First-principles data

* CsRb₃I₂Br₂ (I4/mmm, #139): PBE volume per atom 50.6 Å^3/atom
* SnGeTe₂ (Pmn2₁, #31): rVV10 (remark: without LO-TO splitting) highest optical phonon frequency at Γ 164 cm-1
* LiPd₂Sb (Fm-3m, #225): PET-MAD-S 1.6 (machine-learned potential) volume per atom 16.0 Å^3/atom
* V4GaAlB4 (Cmmm): MACE-MPA-0 (machine-learned potential) volume per atom 10.2 Å^3/atom
* K₄FeNi₃F₁₂ (Cmmm, #65): PBE+U unit cell dimension a 8.218 Å, unit-cell edge length b 16.29 Å, lattice parameter c 4.112 Å
* Ge₆Sn₂Se₇Te (Pm, #6), under biaxial strain of -1.5% in the (001) plane: MACE-MPA-0 (machine-learned potential) strain energy 1.643 meV/atom, ⟨σ_∥⟩ (tension positive) -0.670 GPa
* Sn₃Ge₃Si₄ (Imm2, #44), uniaxially strained by -0.75% along [010]: PBE strain energy 0.366 meV/atom, uniaxial stress σ (positive in tension) -0.649 GPa
* 4H-ZnS (P63mc), +3% biaxial strain in the (0001) plane, other dimensions held: PBE computed direct gap E_g,dir 1.749 eV [experimental value: unstrained ZnS (4H, P63mc): band gap = 3.85 eV]